hydrogenated silicon-rich silicon nitride (SRN, a-SiN:H, H atomic fraction 13%) represented by Si<sub>52</sub>N<sub>56</sub>H<sub>16</sub>, reaction Si-N + HF → Si-F + H-N of one molecule with one Si-N bond, at one 1.75 Å bond picked for a low transition state, with the attacked Si bonded to 3 N and 1 Si, and the leaving N to 3 Si at angles of 113° and 116° to the bond, before the molecule comes | r2SCAN+rVV10 (remark: the glass is a bond-switching model) | Bader atomic charge Q of the attacked silicon centre: 2.25 e | Bader effective charge of the departing N atom: -2.31 e
amorphous oxide with a metal composition of In:Ga:Zn = 3:1:2, O atom (bonded to 1 In and 3 Zn; 3.48 Å from the defect) at an O vacancy holding one H (charge -1; as H on metal; the missing O was bonded to 3 In and 1 Zn; nearest metals In at 1.7 Å, In at 2.1 Å, In at 2.5 Å, In at 2.7 Å and Zn at 3.7 Å) | LAK on r2SCAN geometries (remark: such values missed their lab check; a learned potential made the glass; it may ionize in a larger cell; metals trap two of the electrons, and in HSE06 such forms are almost never as stable as charge +1) | ¹⁷O quadrupolar coupling constant C_Q: 2.37 MHz
methylated a-SiO<sub>2</sub> representing SiOCH, with surface densities of 2.8 nm⁻² for Si-CH<sub>3</sub> and 1.4 nm⁻² for OH, reaction RuCpEt(CO)2 → Ru(C5H5)Et(CO)* + CO (RuCpEt(CO)2 = dicarbonyl(cyclopentadienyl)(ethyl)ruthenium) at a full inhibitor layer of bis(dimethylamino)dimethylsilane (bound by SiMe2(NMe2)2 + H* → SiC4H12N* + C2H7N; 0.7 per nm²), 1.45 nm² cell | r2SCAN+rVV10 (remark: not checked against measurements; from a constrained structure, not a true saddle; one patch of a glass that a learned potential made; the slab may have a lower form) | transition-state energy relative to the separated reactants: 2.31 eV | energy barrier with respect to the adsorbed state: 2.97 eV | ΔE<sub>TS</sub>, inhibited minus uninhibited surface, each at its best site: 0.95 eV
B–Mo pair (neutral atoms, isolated), lowest electronic state found, head-on collision, by centre-of-mass energy | scalar-relativistic PBE0 (remark: not checked against measurements) | closest-approach distance at 1 eV: 1.425 Å | closest-approach distance at 3 eV: 1.350 Å | closest-approach distance at 10 eV: 1.205 Å | closest-approach distance at 30 eV: 1.016 Å | closest-approach distance at 100 eV: 0.790 Å | closest-approach distance at 300 eV: 0.578 Å
amorphous oxide with a metal composition of In:Ga:Zn = 10:1:1, H atom (neighbours In at 1.78 Å (which has 4 O), In at 2.10 Å (5 O); nearest O at 2.51 and 2.77 Å) at an O vacancy holding two H (charge 0; as two H on metals; the missing O was bonded to 3 In and 1 Zn; nearest metals In at 2.1 Å, In at 2.2 Å, Zn at 2.3 Å, In at 3.1 Å and In at 3.2 Å) | HSE06 on r2SCAN geometries (remark: such values missed their lab check, which had only other elements; a learned potential made the glass) | ²H NMR quadrupolar coupling parameter C_Q: 0.062 MHz | quadrupolar asymmetry: 0.07
gaseous Si(GeH3)Cl2, name: dichloro(germyl)silicon | ωB97M-V//ωB97X-D3(BJ) (remark: not checked against measurements) | IE_ad: 7.12 eV
amorphous In-Ga-O with In:Ga = 3:1, In atom (bonded to 5 O and 1 H; to 5 O without the defect; 2.00 Å from the defect) at interstitial H (charge -1; as H on metal; nearest metals In at 1.8 Å, In at 2.0 Å, Ga at 2.8 Å, In at 3.0 Å and Ga at 3.7 Å) | LAK on r2SCAN geometries (remark: such values missed their lab check, which had only other elements; a learned potential made the glass; usually not the lowest form at this charge) | nuclear quadrupole interaction constant C_Q(¹¹⁵In): 276 MHz
Al<sub>2</sub>Ca (Fd-3m), interstitial C atom (C<sub>i</sub>) | RPBE (remark: not checked against measurements) | relative formation energy of C (most stable site = 0) under extreme Al-rich conditions, at which a native defect forms at no energy cost: 0.00 eV | relative formation energy of C (most stable site = 0) under extreme Ca-rich conditions, at which a native defect forms at no energy cost: 0.00 eV | formation energy relative to the most stable C site, at the midpoint of the chemical potential range: 0.00 eV
cubic Sc<sub>2</sub>O<sub>3</sub> (Ia-3), Mo substitutional on Sc (Mo<sub>Sc</sub>), on the 8a site with 6 O neighbours at a mean 2.12 Å | DD-RSH-CAM (remark: less sure for a partly filled d or f shell; the host's gap may be too wide) | E(+3/+2) - E<sub>VBM</sub>: 2.32 eV | E<sub>CBM</sub> - E(+3/+2): 4.96 eV | E(+2/+1) - E<sub>VBM</sub>: 3.09 eV | E<sub>CBM</sub> - E(+2/+1): 4.18 eV | E(+1/0) - E<sub>VBM</sub>: 3.83 eV | E<sub>CBM</sub> - E(+1/0): 3.44 eV
hexagonal La<sub>2</sub>O<sub>3</sub>, complex of a La vacancy defect and an Al substitutional on La (Vac<sub>La</sub>–Al<sub>La</sub>), in its lowest form at each charge | HSE06 (remark: an unsure charge correction; energies and stresses disagree on it; not checked against measurements) | defect relaxation volume in charge state -3 at E<sub>F</sub> = E<sub>VBM</sub>: 0.4 Å3 | relaxation volume for q = -3, E<sub>F</sub> at the CBM: -2.2 Å3
ordered Hf<sub>0.5</sub>Zr<sub>0.5</sub>O<sub>2</sub> (Pc), interstitial Pd atom (Pd<sub>i</sub>), an ordered alloy, in the lowest form on its migration path | HSE06 (remark: a rival form or path lies close; not checked against measurements) | P<sub>min</sub> (q = 0), lowest principal value of the elastic dipole tensor P<sub>ij</sub> (P > 0 for expansion): 11.4 eV | intermediate eigenvalue of the elastic dipole tensor in charge state 0 (positive for lattice expansion): 20.4 eV | P<sub>1</sub> in the 0 charge state (elastic dipole principal values ordered P<sub>1</sub> ≥ P<sub>2</sub> ≥ P<sub>3</sub>, positive for dilatation of the crystal): 29.4 eV
reaction HCNH(g) + e⁻ → NH(g) + CH⁻(g), parent molecule: iminomethyl radical | ωB97M-V//ωB97X-D3(BJ) (remark: not checked against measurements) | reaction threshold energy from thermochemistry at 0 K: 5.74 eV
2H-WS<sub>2</sub> (P6<sub>3</sub>/mmc), complex of a N substitutional on S and a N substitutional on S (N<sub>S</sub>–N<sub>S</sub>), 2H polytype, at the measured lattice, charge 0 | r2SCAN | Bader charge on a single W atom at 1.3 Å from the defect centre: 1.70 e | average Bader charge of 2 W atoms 2.6 Å from the defect center: 1.53 e | average Bader charge of 2 S atoms 2.7 Å from the defect center: -0.69 e | average Bader charge of 2 S atoms 3.1 Å from the defect center: -0.67 e | average Bader charge of 2 W atoms 3.3 Å from the defect center: 1.54 e | Bader charge on a single S atom at 3.7 Å from the defect centre: -0.70 e
gas-phase ion-pair formation e⁻ + TiCpH2 → TiH2⁺ (rearranged) + Cp⁻ + e⁻ | CCSD(T)//ωB97X-D3(BJ) (remark: not checked against measurements) | reaction threshold energy from thermochemistry at 0 K: 9.73 eV
rutile GeO2 (P42/mnm), Cu on Ge's site, charge -1, spin 1, about D2h symmetry, nucleus: O with 2 Ge at 1.84 to 1.86 Å and 1 Cu at 1.94 Å, 1.94 Å from the atom with the most spin, mean of 4 alike | PBEsol on HSE06 geometries | isotropic hyperfine interaction with the oxygen-17 nucleus: -28.9 MHz | A<sub>dip</sub>(¹⁷O) (A∥ = A<sub>iso</sub> + 2A_dip): -12.5 MHz | C<sub>Q</sub>(¹⁷O): 8.22 MHz | atomic spin population (Voronoi partitioning): 0.146 electrons
Cu (Fm-3m), Be on Cu's site at the intrinsic stacking fault on (111) | RPBE on r2SCAN geometries (remark: not checked against measurements) | ΔE<sub>seg</sub> (site adjacent to the fault plane, nearest position, negative = segregation favored): -0.024 eV
Al(NMe2)3 adsorbed on β-Si3N4(0001) with 6.0 NH2 and 6.0 NH per nm², coverage 0.67 per nm², intact | rev-vdW-DF2//r2SCAN+rVV10 (remark: not checked against measurements; counts from the monomer, though the vapour can be largely dimers) | electronic adsorption energy ΔE<sub>ads</sub>, exothermic negative: -1.16 eV
RuF₂⁺ formation from gas-phase RuOF₂ (e⁻ + RuOF₂ → RuF₂⁺ + O + 2e⁻) | ωB97M-V//ωB97X-D3(BJ) (remark: not checked against measurements; unsure, as CCSD(T) disagrees) | reaction threshold energy from thermochemistry at 0 K: 14.28 eV
reaction 2 RuCp2(g) + 3 SiH3N(CH3)2(g) → Ru2Si3(s) + 3 CH3NCH2(g) + 10 C2H2(g) + 6 H2(g) | ωB97M-V with measured sublimation enthalpies and rev-vdW-DF2's formation energy of the solid (remark: this method missed its lab check) | enthalpy of reaction at 298 K: 20.08 eV
clean α-Al<sub>2</sub>O<sub>3</sub>(0001) | r2SCAN on r2SCAN+rVV10 geometries | optical dielectric constant ε<sub>∞</sub> at the center of a thin slab, perpendicular to the surface: 3.2
borophosphosilicate glass with a 3:2:14 molar ratio of boron to phosphorus to silicon (model composition Si<sub>28</sub>B<sub>6</sub>P<sub>4</sub>O<sub>75</sub>), one N2 molecule | transition-state theory on r2SCAN+rVV10 (remark: not checked against measurements; the glass is a bond-switching model; uncertain by an order of magnitude or more; a real film may be far more permeable) | log10 permeability in mol/(m s Pa) at 25 °C (dilute-gas limit, median of 5 cells): -31.4 | log10 permeability in mol/(m s Pa) at 200 °C (dilute-gas limit, median of 5 cells): -25.3 | log10 permeability in mol/(m s Pa) at 400 °C (dilute-gas limit, median of 5 cells): -22.1 | log10 permeability in mol/(m s Pa) at 900 °C (dilute-gas limit, median of 5 cells): -18.8
amorphous HfO<sub>2</sub> with 6.7 OH/nm², reaction O-H* + HfCp(NMe2)3 → O-Hf(C5H5)(NMe2)2* + HNMe2 (HfCp(NMe2)3 = (cyclopentadienyl)tris(dimethylamido)hafnium) at a full inhibitor layer of 3-hexyne (bound by hexyne + H* → C6H11*; 2.5 per nm²), 1.19 nm² cell | r2SCAN+rVV10 (remark: not checked against measurements; a surface atom is drawn up, over an unknown barrier; one patch of a glass that a learned potential made) | ΔE, separated reactants → adsorbed products: 0.50 eV | ΔE, separated reactants → separated products: 0.14 eV
atomic O adsorbed on bare Ti(0001), coverage 0.84 per nm² | vdW-DF2 | shortest bond from adsorbate O to surface Ti: 1.96 Å
gas-phase reaction Zn(iPr-amd)2 → Zn(iPr-amd) + iPr-amd, iPr-amd: N,N'-diisopropylacetamidinato | ωB97M-V//PBE0-D3(BJ) (remark: not checked against measurements) | DH_298 (bond dissociation enthalpy): 377.7 kJ/mol | Gibbs free energy of reaction at 298 K and 1 bar: 313 kJ/mol | Gibbs free energy of reaction at 500 K and 1 bar: 266 kJ/mol | Gibbs free energy of reaction at 700 K and 1 bar: 218 kJ/mol
gaseous W(C6H6)2, name: bis(benzene)tungsten | ωB97X-D3(BJ) | vibrational zero-point energy: 5.572 eV
ring-opening reaction of cyclo[C(CH<sub>3</sub>)(O)CHCHCHCH]* to adsorbed CH<sub>3</sub>C(O)CHCHCHCH over Ru(0001) | rev-vdW-DF2 | C–C separation in the transition state of the bond undergoing scission: 1.97 Å | transition-state imaginary-mode wavenumber with immobile slab atoms, sign dropped: 326 cm-1 | q<sub>ads</sub>(TS), net Bader charge: -0.87 e | ZPE correction to the forward barrier: -0.07 eV
trigonal niobium subnitride (P-31m, #162), silver incorporated on the nitrogen sublattice, lowest-energy inequivalent site | optB86b-vdW on r2SCAN geometries (remark: not checked against measurements) | solution energy of Ag relative to bulk Ag and N<sub>2</sub>: 8.94 eV
gaseous SiCl3(OAc), name: (acetato)trichlorosilane | ωB97M-V//ωB97X-D3(BJ) | ΔE for cation relaxation from the neutral equilibrium structure: -0.68 eV
ferroelectric LiNbO<sub>3</sub>, interstitial Ni atom (Ni<sub>i</sub>), with the pure elements as reservoirs | HSE06 (remark: a lower state may be missing; a hybrid suits this metal reservoir poorly; not checked against measurements) | energy of defect formation with the Fermi level at the gap centre: -0.89 eV | equilibrium charge state for a mid-gap Fermi level: 2 e | defect formation energy at the valence band maximum (q = +4): -9.26 eV | defect formation energy at the valence band maximum (q = +3): -7.72 eV | defect formation energy at the valence band maximum (q = +2): -6.12 eV | defect formation energy at the valence band maximum (q = +1): -1.72 eV
the reaction SiBrI3* → SiBrI2* + I* on Si-terminated tetragonal WSi2(112) | r2SCAN+rVV10//rev-vdW-DF2 (remark: the same calculation in rev-vdW-DF2 missed its lab check) | apparent activation barrier, referenced to the gas-phase reactant: -2.10 eV
N(Si)2 dangling-bond defect near the interfaces of Si<sub>3</sub>N<sub>4</sub> with the polar faces of GaN, 2.4 Å into the amorphous Si3N4 from interface 2, the N face, (000-1), of GaN against Si3N4, total charge 0, reaction: N-H + H′2 → N-H′ + HH′ | r2SCAN (remark: one path at one site in one model; an end point may not be fully relaxed; the path dips below its start; not checked against measurements) | initial state (IS) energy with the noninteracting neutral passivated defect and H<sub>2</sub> gas molecule as the reference: 0.37 eV
AlSb (F-43m), interstitial O atom (O<sub>i</sub>) | r2SCAN+rVV10 | Bader charge of the O atom in charge state 0: -1.47 e | Bader charge of the O atom in charge state -2: -1.79 e